Computed values

1. Hf3ZrCN2 (space group No. 107): GGA-PBEsol second-order elastic constant C33 383.9 GPa, second-order elastic constant C44 127.9 GPa, Poisson's ratio (Voigt–Reuss–Hill average) 0.272, aggregate compressional wave velocity VP 5.718 km s⁻¹, transverse wave speed cT in a polycrystalline solid 3.201 km s⁻¹, ΘD (elastic) 446.2 K
2. PbHfO3 (space group R3m): GGA-PBEsol second-order elastic constant C33 210.7 GPa, second-order elastic constant C44 62.14 GPa, Poisson's ratio (Voigt–Reuss–Hill average) 0.297, aggregate compressional wave velocity VP 4.830 km s⁻¹, transverse wave speed cT in a polycrystalline solid 2.595 km s⁻¹, ΘD (elastic) 357.1 K
3. Ti4Si2CN (space group No. 164): GGA-PBEsol second-order elastic constant C33 352.7 GPa, second-order elastic constant C44 162.2 GPa, Poisson's ratio (Voigt–Reuss–Hill average) 0.223, aggregate compressional wave velocity VP 8.763 km s⁻¹, transverse wave speed cT in a polycrystalline solid 5.230 km s⁻¹, ΘD (elastic) 746.5 K
4. Hf2Ta2C3 (space group No. 139): GGA-PBEsol second-order elastic constant C33 513.7 GPa, second-order elastic constant C44 140.0 GPa, Poisson's ratio (Voigt–Reuss–Hill average) 0.263, aggregate compressional wave velocity VP 5.657 km s⁻¹, transverse wave speed cT in a polycrystalline solid 3.208 km s⁻¹, ΘD (elastic) 452.0 K